Simulation summary

Compound, Space group, System, measured, Method, Result
orthorhombic NbO6RbW, P212121, -, -, "r²SCAN, of the electrons alone, at long wavelengths", refr. index 1.724; optical anisotropy Δn 0.048
tetragonal BiSbTh, I4/mmm, -, -, r2SCAN, ΔHf -0.81 eV/atom
Hg3Se2Br2, I213, temperature: 300, -, r²SCAN+rVV10, 4ph scattering rate Γ_4ph normalised by the total rate for heat-carrying modes at 300 K (BTE with r2SCAN force constants) 27 %; thermal-conductivity-weighted median phonon mean free path at 300 K from r2SCAN BTE calculations 19.6 nm
Zr2MoO4(PO4)2, Pbcn, -, -, "r²SCAN, of the electrons alone, at long wavelengths", refr. index 1.763; optical anisotropy Δn 0.053
orthorhombic RbAsO2 (rubidium metaarsenite), Pbcm, temperature: 300, -, "Boltzmann equation in PET-MAD, on a structure that the potential relaxed and DFT didn't", "off-diagonal fraction κOD/κL at 300 K (phonon Boltzmann transport, MLFF) 9 %; four-phonon scattering fraction for heat-carrying phonons at 300 K (BTE, MLIP) 19 %; phonon mean free path at 50% cumulative lattice thermal conductivity at 300 K (BTE, machine-learning potential) 9.6 nm"
Na2SnSe3, Cc, -, -, r²SCAN+rVV10, static k value 7.4
orthorhombic F5K2Ni, P212121, -, -, r²SCAN+U, incompressibility 40 GPa
orthorhombic SnO (tin(II) oxide), Pmc21, -, SnO (P4/nmm): refractive index = 2.78 (at 589 nm), "r²SCAN, of the electrons alone", optical anisotropy Δn 0.269; refr. index 2.635